Simulation summary

Compound  Symmetry  Case  Theory  Remark  Result
SnCdHg2S4  I-4  -  HSE06  -  calculated band-gap energy 1.58 eV
(110)-oriented LuZn2 surface  Imma  9.1 Å thick film  r²SCAN  -  DOS within ~0.2 eV of EF 0.589 states/eV per atom
LaRhGe  C2/m  -  PET-OMat-S (machine-learned potential)  -  V/N 22.5 Å³ per atom
Y2CS  P63/mmc  (11-20) surface, 9.2 Å film  HSE06  -  calculated band-gap energy 0.69 eV
Ca2Zn2In  P4/mbm  -  OFR2  -  DOS within ~0.4 eV of EF 0.572 states/eV per atom
InGa4BP6  P3m1  neutral Ga-on-In antisite, 48-atom cell, from the pure elements  MACE-MPA-0 (machine-learned potential)  -  formation energy E_f -0.81 eV
Sr2ScAu4Ga3  P-4m2  Au_Ga^{×} (5-fold site), 30-atom host supercell, chemical potentials taken from the elemental phases  r²SCAN  -  formation energy E_f 0.30 eV
La2PtPd5  Pbam  -  PBEsol  -  DOS within ~0.4 eV of EF 0.386 states/eV per atom
LiCu2Ag2Zn4  Immm  -  HSE06  -  calculated band-gap energy 0.00 eV
CaCuZnAl  R3m  V_Al^{×}, 32-atom host supercell, chemical potentials taken from the elemental phases  r²SCAN+D4  -  formation energy E_f 1.93 eV
(110)-oriented Sc2Au3Ag surface  P4mm  12.4 Å thick film  HSEsol  doubtful: it includes the strain energy of another functional's geometry  γ_surf 1.37 J m-2
InGaSe3  C2/m  two-dimensional crystal, 2-layer slab  r²SCAN+D3(BJ)  -  cleavage energy Ecl 0.31 J m-2